DFT results

At the DFT (PBEsol) level, the (110) surface of Ta2Ru [P4/mmm] (4.5 Å film) (remark: doubtful) shows an electronic DOS in a window of about ±0.2 eV centered on the Fermi energy of 1.038 states/eV per atom.

At the DFT (PBEsol) level, the (100) face of AgAl [P4/nmm] (7.1 Å thick film) (remark: doubtful) shows an electronic DOS in a window of about ±0.2 eV centered on the Fermi energy of 0.385 states/eV per atom.

According to vdW-DF2, the (10-10) surface of Ti6Pb2O [P-3m1] (20.6 Å film) has an electronic DOS in a window of about ±0.2 eV centered on the Fermi energy of 1.140 states/eV per atom.

According to DFT (PBEsol), the (100) face of Ta₃WMo₂ [Cmmm] (4.6 Å thick film) has an electronic DOS in a window of about ±0.2 eV centered on the Fermi energy of 1.297 states/eV per atom.

According to DFT (PBEsol), the (101̄0) face of Y₃MnAl₃Si₂ [P6̄2m] (5.9 Å thick film) (remark: not the ground state) has an electronic DOS in a window of about ±0.2 eV centered on the Fermi energy of 0.768 states/eV per atom, a spin polarisation of the electronic states near the Fermi level of -42.66 % and a maximum spin magnetic moment on a single atom of 2.633 μ_B.

At the r2SCAN+SOC level, the (010) face of YScIr [Pnma] (12.7 Å thick film) shows an electronic DOS in a window of about ±0.2 eV centered on the Fermi energy of 0.824 states/eV per atom.

At the r2SCAN meta-GGA level, the (101̄1) face of Pd₂CuSn₄ [R3̄m] (7.4 Å thick film) shows an electronic DOS in a window of about ±0.2 eV centered on the Fermi energy of 0.375 states/eV per atom.

According to r2SCAN+SOC, the (100) surface of Ti2Ga3 [P4/m] (15.5 Å film) has an electronic DOS in a window of about ±0.2 eV centered on the Fermi energy of 0.560 states/eV per atom.

According to MS1, the (112̄0) face of SrAuP [P6̄m2] (10.6 Å thick film) has an electronic DOS in a window of about ±0.2 eV centered on the Fermi energy of 0.077 states/eV per atom.

At the r2SCAN meta-GGA level, MnPtAl [P6₃/mmc] shows an electronic DOS in a window of about ±0.2 eV centered on the Fermi energy of 0.323 states/eV per atom, a spin polarisation of the electronic states near the Fermi level of -4.53 % and a maximum spin magnetic moment on a single atom of 3.855 μ_B.

According to r2SCAN meta-GGA, the (11-20) surface of WMo2AlN4 [P3m1] (4.4 Å film) (remark: doubtful: a missing or small moment may come from starting with too little spin, or none) has an electronic DOS in a window of about ±0.2 eV centered on the Fermi energy of 0.249 states/eV per atom.

According to r2SCAN meta-GGA, a (100) film of Ta4Mo (about 11 Å thick ({210} on the underlying cubic axes), with Ni for the outermost Ta) has an electronic DOS in a window of about ±0.2 eV centered on the Fermi energy of 0.975 states/eV per atom.